Computed values

Ge in place of one Ti atom 4.7 Å below the Si-terminated C54-TiSi2(111) surface (axes a < b < c) was studied in r2SCAN+rVV10 on rescaled rev-vdW-DF2 geometries (remark: the same calculation in rev-vdW-DF2 missed its lab check on pure metals; the clean surface is partly reconstructed), where its energy to replace one titanium atom with germanium using the elemental solids as reservoirs equals 4.73 eV. Within r2SCAN+rVV10 on rescaled rev-vdW-DF2 geometries, Sb in place of one Si atom 3.1 Å below the Si-terminated PtSi(011) surface (axes b < a < c) (remark: the same calculation in rev-vdW-DF2 missed its lab check on pure metals) is found to have a ΔE$_{sub}$ (Sb from SbH$_3$(g) − 3/2 H$_2$(g), Si to Si(s)) of 0.28 eV and an energy change on moving the impurity to this site from an equivalent site 5.1 Å below the surface of 0.02 eV. Mo-substituted IrSi(011) (Si-terminated, one Si → Mo, site depth 1.5 Å) (indexed with b < a < c) was studied in r2SCAN+rVV10 on rescaled rev-vdW-DF2 geometries (remark: the same calculation in rev-vdW-DF2 missed its lab check on pure metals; a whole plane shifted sideways, so it may depend on the slab's size), where its energy to replace one silicon atom with molybdenum using the elemental solids as reservoirs equals 2.24 eV. the (110) face of molybdenum with one zirconium atom incorporated substitutionally in its first atomic layer was studied in rev-vdW-DF2 (remark: this method missed its lab check on pure metals), where its energy to replace one molybdenum atom with zirconium using the elemental solids as reservoirs equals -1.15 eV and its energy change on moving the impurity to this site from an equivalent site 4.4 Å below the surface equals -0.90 eV. Ni in place of one Al atom 4.3 Å below the Al/Rh-terminated RhAl(110) surface was studied in RPBE on rescaled rev-vdW-DF2 geometries (remark: the same calculation in rev-vdW-DF2 missed its lab check on pure metals), where its substitutional defect formation energy E$_f$ (μ_Ni from ferromagnetic bulk Ni, μ_Al from bulk Al) equals 2.10 eV. Ta in place of one Si atom in the top plane of the Si-terminated hexagonal MoSi2(10-11) surface was studied in BEEF-vdW on rescaled rev-vdW-DF2 geometries (remark: the same calculation in rev-vdW-DF2 missed its lab check on pure metals), where its energy to replace one silicon atom with tantalum using the elemental solids as reservoirs equals 1.13 eV and its energy change on moving the impurity to this site from an equivalent site 4.5 Å below the surface equals -0.61 eV. Within r2SCAN+rVV10 on rescaled rev-vdW-DF2 geometries, Ta_Ru in RuAl(100) (Al-terminated, site depth 4.3 Å) (remark: the same calculation in rev-vdW-DF2 missed its lab check on pure metals) is found to have an energy to replace one ruthenium atom with tantalum using the elemental solids as reservoirs of 0.41 eV. Within rev-vdW-DF2, Al/Sc-terminated Al$_3$Sc(111) with one Sc atom 2.6 Å below the surface replaced by Ge (remark: this method missed its lab check on pure metals) is found to have an energy to replace one scandium atom with germanium using the elemental solids as reservoirs of 2.48 eV and an energy change on moving the impurity to this site from an equivalent site 4.9 Å below the surface of -0.49 eV. Within rev-vdW-DF2, I_Mo in Mo$_3$Si(110) (Si-terminated, site depth 1.5 Å) (iodine relaxes away from the ideal site) (remark: this method missed its lab check on pure metals; metastable, as the impurity lies lower away from the site) is found to have a substitution energy of I for Mo (I referenced to gas-phase HI minus ½ H$_2$, Mo to solid Mo) of 1.61 eV and an energy change on moving the impurity to this site from an equivalent site 4.1 Å below the surface of -3.36 eV. Within RPBE on rescaled rev-vdW-DF2 geometries, B-substituted ZrSi$_2$(021) (Si-terminated, one Si → B, site depth 5.3 Å) (axes c < a < b) (remark: the same calculation in rev-vdW-DF2 missed its lab check on pure metals) is found to have a ΔE$_{sub}$ (B from BH$_3$(g) − 3/2 H$_2$(g), Si to Si(s)) of 1.02 eV. one Mo atom filling a monovacancy 4.2 Å beneath the Ru(0001) surface was studied in r2SCAN+rVV10 on rescaled rev-vdW-DF2 geometries (remark: the same calculation in rev-vdW-DF2 missed its lab check on pure metals), where its energy to replace one ruthenium atom with molybdenum using the elemental solids as reservoirs equals -0.20 eV. Within RPBE on rescaled rev-vdW-DF2 geometries, Si in place of one Ti atom 0.2 Å below the Si/Ti-terminated Ti5Si3(0001) surface (remark: the same calculation in rev-vdW-DF2 missed its lab check on pure metals; a whole plane shifted sideways, so it may depend on the slab's size) is found to have an energy to replace one titanium atom with silicon using the elemental solids as reservoirs of 0.50 eV and an energy change on moving the impurity to this site from an equivalent site 5.1 Å below the surface of -1.77 eV. Sn substituting for one W atom at a depth of 5.1 Å in Si-terminated tetragonal WSi$_2$(112) was studied in rev-vdW-DF2 (remark: this method missed its lab check on pure metals), where its substitutional defect formation energy with chemical potentials from solid α-Sn and solid W equals 4.42 eV. Within r2SCAN+rVV10 on rescaled rev-vdW-DF2 geometries, Sb-substituted TaSi$_2$(10$\bar{1}$2) (Si-terminated, one Si → Sb, site depth 4.2 Å) (remark: the same calculation in rev-vdW-DF2 missed its lab check on pure metals) is found to have a ΔE$_{sub}$ (Sb from SbH$_3$(g) − 3/2 H$_2$(g), Si to Si(s)) of 0.36 eV. Co/Si-terminated CoSi$_2$(110) with one Si atom 3.8 Å below the surface replaced by B was studied in RPBE on rescaled rev-vdW-DF2 geometries (remark: the same calculation in rev-vdW-DF2 missed its lab check on pure metals), where its ΔE$_{sub}$ (B from BH$_3$(g) − 3/2 H$_2$(g), Si to Si(s)) equals 0.52 eV. Hf in place of one W atom 3.1 Å below the W(100) surface was studied in rev-vdW-DF2 (remark: this method missed its lab check on pure metals), where its energy to replace one tungsten atom with hafnium using the elemental solids as reservoirs equals -0.22 eV and its energy change on moving the impurity to this site from an equivalent site 4.6 Å below the surface equals -0.38 eV. B-substituted Al$_3$Ta(110) (Al-terminated, one Al → B, site depth 4.0 Å) was studied in RPBE on rescaled rev-vdW-DF2 geometries (remark: the same calculation in rev-vdW-DF2 missed its lab check on pure metals), where its ΔE$_{sub}$ (B from BH$_3$(g) − 3/2 H$_2$(g), Al to Al(s)) equals 0.61 eV. As_Ru in RuSi(110) (CsCl type, Ru/Si termination, depth 4.2 Å) was studied in rev-vdW-DF2 (remark: this method missed its lab check on pure metals), where its ΔE$_{sub}$ (As from AsH$_3$(g) − 3/2 H$_2$(g), Ru to Ru(s)) equals 3.45 eV. one S atom filling a monovacancy 1.8 Å beneath the Cu(100) surface was studied in RPBE on rescaled rev-vdW-DF2 geometries (remark: the same calculation in rev-vdW-DF2 missed its lab check on pure metals; metastable, as the impurity lies over 1 eV lower away from the site), where its E$_f$(S_Cu) referenced to H$_2$S(g) − H$_2$(g) and solid Cu equals 1.11 eV and its energy change on moving the impurity to this site from an equivalent site 5.4 Å below the surface equals 0.05 eV. Ni/Si-terminated NiSi(010) with one Si atom 5.0 Å below the surface replaced by Cl (indexed with b < a < c) was studied in RPBE on rescaled rev-vdW-DF2 geometries (remark: the same calculation in rev-vdW-DF2 missed its lab check on pure metals), where its substitution energy of Cl for Si (Cl referenced to gas-phase HCl minus ½ H$_2$, Si to solid Si) equals 3.57 eV. F in place of one Rh atom 4.3 Å below the Rh(111) surface was studied in rev-vdW-DF2 (remark: this method missed its lab check on pure metals), where its substitution energy of F for Rh (F referenced to gas-phase HF minus ½ H$_2$, Rh to solid Rh) equals 3.85 eV. a substitutional Sn atom in the topmost atomic layer of the stepped Ir(211) surface was studied in rev-vdW-DF2 (remark: this method missed its lab check on pure metals), where its substitutional defect formation energy with chemical potentials from solid α-Sn and solid Ir equals -2.38 eV and its energy change on moving the impurity to this site from an equivalent site 4.6 Å below the surface equals -3.21 eV. Within RPBE on rescaled rev-vdW-DF2 geometries, Zn in place of one Ni atom 0.7 Å below the Si-terminated NiSi2(111) surface (Zn relaxes off the site) (remark: the same calculation in rev-vdW-DF2 missed its lab check on pure metals) is found to have an E$_{sub}$ (Zn from Zn(s), Ni to FM Ni(s)) of 1.88 eV and an energy change on moving the impurity to this site from an equivalent site 3.8 Å below the surface of -1.04 eV. Within r²SCAN, Au substituting for Zr in amorphous Zr$_{61}$Ni$_{39}$ (mean of the per-site values) (remark: not checked against measurements; a learned potential made the glass; only 2 sites gave a value) is found to have a substitution energy relative to bulk Au and bulk Zr of -0.36 eV. Within RPBE on rescaled rev-vdW-DF2 geometries, Pt in place of one Al atom 4.2 Å below the Al/Ni-terminated NiAl(110) surface (remark: the same calculation in rev-vdW-DF2 missed its lab check on pure metals) is found to have an energy to replace one aluminum atom with platinum using the elemental solids as reservoirs of 0.58 eV. Within rev-vdW-DF2, Si substituting for one Al atom in the top layer of Al/Co-terminated CoAl(110) (remark: this method missed its lab check on pure metals) is found to have an energy to replace one aluminum atom with silicon using the elemental solids as reservoirs of -0.31 eV and an energy change on moving the impurity to this site from an equivalent site 4.1 Å below the surface of -0.23 eV. Within RPBE on rescaled rev-vdW-DF2 geometries, Co/Si-terminated CoSi(100) with one Si atom 3.0 Å below the surface replaced by B (remark: the same calculation in rev-vdW-DF2 missed its lab check on pure metals; the clean slab may be magnetic) is found to have a ΔE$_{sub}$ (B from BH$_3$(g) − 3/2 H$_2$(g), Si to Si(s)) of 0.69 eV. Within RPBE on rescaled rev-vdW-DF2 geometries, W-substituted Al$_3$Ti(110) (Al-terminated, one Al → W, site depth 5.4 Å) (remark: the same calculation in rev-vdW-DF2 missed its lab check on pure metals) is found to have an energy to replace one aluminum atom with tungsten using the elemental solids as reservoirs of 1.45 eV. Mo substituting for W in amorphous W$_2$N (mean of the per-site values) was studied in r²SCAN (remark: not checked against measurements; a learned potential made the glass), where its substitution energy relative to bulk Mo and bulk W equals -0.17 eV. the Al-terminated θ-CuAl$_2$(001) surface with one Al atom at 2.3 Å depth replaced by W was studied in BEEF-vdW on rescaled rev-vdW-DF2 geometries (remark: the same calculation in rev-vdW-DF2 missed its lab check on pure metals), where its energy to replace one aluminum atom with tungsten using the elemental solids as reservoirs equals 1.45 eV and its energy change on moving the impurity to this site from an equivalent site 4.7 Å below the surface equals 0.26 eV. O in place of one Ni atom 4.4 Å below the Ni-terminated δ-Ni2Si(100) surface (axes b < a < c, O relaxes off the site) was studied in BEEF-vdW on rescaled rev-vdW-DF2 geometries (remark: the same calculation in rev-vdW-DF2 missed its lab check on pure metals; the clean slab may be magnetic), where its substitution energy E$_{sub}$ with μ_O = E(H$_2$O) − E(H$_2$) in the gas phase and μ_Ni from FM bulk Ni equals 2.71 eV.